Simulation summary

Q: What does r2SCAN give for YCu2Ge2 [I4/mmm, no. 139]?
A: The pressure coefficient of the highest zone-center phonon frequency is 4.46 cm⁻¹ per GPa, the Grüneisen parameter γ of the highest Γ-point mode is 1.88, the pressure-induced shift rate of the highest-frequency Raman peak is 4.46 cm⁻¹ per GPa, the smallest zone-centre mode Grüneisen parameter γ_i (ω > 50 cm⁻¹) is 1.87, the B (hydrostatic compression) is 110 GPa and the maximum zone-center phonon frequency without the nonanalytic correction is 261 cm^-1.

Q: What does r2SCAN+rVV10 give for GeSb2Se4 [R3m]?
A: The ρ_calc is 5.78 g cm⁻³, the energy above the convex hull of competing phases is 45 meV atom⁻¹ and the cohesion energy is 3.15 eV per atom.